DFT (PBEsol) run on V2Ru (I4/mmm), Fe substituting for Ru, 1 in 9 finished: substitution energy = 0.53 eV
vdW-DF2 run on monoclinic Co3Se4O10Cl2 (C2/m), substitutional Li impurity at the Co site (Li_{Co}) (site 1 of 2), substituted fraction x = 1/6 (remark: doubtful: it includes the strain energy of another functional's geometry) finished: substitution energy = -3.34 eV
r²SCAN+rVV10 run on tetragonal TiNbMnRu (P4mm), substitutional vanadium impurity at the Mn site, substituted fraction x = 1/8 finished: substitution energy = 0.38 eV
SG4 run on monoclinic Rb2Ag4S3 (C2/m), substitutional I impurity at the S site (I_{S}) (site 3 of 3), substituted fraction x = 1/12 (remark: doubtful: it includes the strain energy of another functional's geometry) finished: substitution energy = 0.48 eV
DFT (PBEsol) run on cubic CaScZn4 (F-43m), substitutional Lu impurity at the Sc site (Lu_{Sc}), substituted fraction x = 1/4 finished: substitution energy = 0.03 eV
DFT (r2SCAN) run on monoclinic Ca6Mg5Al (C2/m), substitutional Mn impurity at the Mg site (Mn_{Mg}) (site 1 of 3), substituted fraction x = 1/10 (remark: doubtful: it includes the strain energy of another functional's geometry) finished: substitution energy = 0.80 eV
DFT (PBEsol) run on L12 TaCo3, substitutional Mg impurity at the Ta site (Mg_{Ta}), substituted fraction x = 1/8 finished: substitution energy = 2.32 eV
r²SCAN+SOC run on Cu2Al2Se3Te (C2), Br substituting for Se (site 2 of 2), 1 in 12 (remark: doubtful: it includes the strain energy of another functional's geometry) finished: substitution energy = 1.96 eV
DFT (r2SCAN) run on stishovite (silicon dioxide), substitutional As impurity at the Si site (As_{Si}), substituted fraction x = 1/8 (remark: doubtful) finished: substitution energy = 7.45 eV
MACE-MPA-0 (machine-learned potential) run on tetragonal MgLa3Al2 (P4/mmm), substitutional Ga impurity at the Al site (Ga_{Al}), substituted fraction x = 1/8 finished: substitution energy = -0.44 eV
hybrid DFT (HSE06) run on tetragonal V3Cr2 (I4/mmm), substitutional Fe impurity at the Cr site (Fe_{Cr}), substituted fraction x = 1/10 (remark: doubtful: it includes the strain energy of another functional's geometry) finished: substitution energy = -0.85 eV
DFT (r2SCAN) run on 211 MAX phase Nb2AlC, substitutional Au impurity at the Nb site (Au_{Nb}), substituted fraction x = 1/16 finished: substitution energy = 3.06 eV
PET-OMat-S (machine-learned potential) run on 2H ε-gallium(II) selenide, substitutional In impurity at the Se site (In_{Se}) (site 2 of 2), substituted fraction x = 1/16 (remark: doubtful: it includes the strain energy of another functional's geometry) finished: substitution energy = 2.95 eV
MACE-MPA-0 (machine-learned potential) run on tetragonal TiRh4Zn2Ge (P4/mmm), substitutional Pb impurity at the Ge site (Pb_{Ge}), substituted fraction x = 1/4 finished: substitution energy = 1.80 eV
vdW-DF-cx run on triclinic LiCl2 (P-1), substitutional Na impurity at the Li site (Na_{Li}), substituted fraction x = 1/8 (remark: doubtful: it includes the strain energy of another functional's geometry) finished: substitution energy = 0.18 eV
DFT (PBEsol) run on tetragonal RhPdBi4 (P4/mmm), substitutional Pb impurity at the Bi site (Pb_{Bi}), substituted fraction x = 1/16 finished: substitution energy = 0.33 eV
hybrid DFT (HSE06) run on M'-YTaO4 (P2/c), Sc substituting for Y, 1 in 4 finished: substitution energy = 0.73 eV
hybrid DFT (HSE06) run on Cd6S5Se (P2/m), Br substituting for Se, 1 in 4 finished: substitution energy = -0.22 eV
OFR2 run on A15 Cr3Ge, substitutional Al impurity at the Ge site (Al_{Ge}), substituted fraction x = 1/8 (remark: doubtful: it includes the strain energy of another functional's geometry) finished: substitution energy = 0.11 eV
r²SCAN+SOC run on niobium disulphide (NbS2), substitutional As impurity at the S site (As_{S}) in a sheet, substituted fraction x = 1/24 (remark: doubtful: it includes the strain energy of another functional's geometry) finished: substitution energy = 1.33 eV
SOGGA run on hexagonal Ca5Ir3O12 (P-62m), substitutional Sn impurity at the Ir site (Sn_{Ir}), substituted fraction x = 1/6 (remark: doubtful: it includes the strain energy of another functional's geometry) finished: substitution energy = -2.49 eV
DFT (r2SCAN) run on tetragonal Cs2CuAuCl6 (I4/mmm), substitutional Se impurity at the Cl site (Se_{Cl}) (next to 1 Au), substituted fraction x = 1/18 finished: substitution energy = 1.96 eV
SevenNet-l3i5 (machine-learned potential) run on K2NiF4-type dibarium stannate, substitutional Si impurity at the Sn site (Si_{Sn}), substituted fraction x = 1/5 finished: substitution energy = -1.82 eV
DFT (r2SCAN) run on orthorhombic TiMo5IrAg (Pmm2), substitutional Au impurity at the Ag site (Au_{Ag}), substituted fraction x = 1/4 finished: substitution energy = -1.04 eV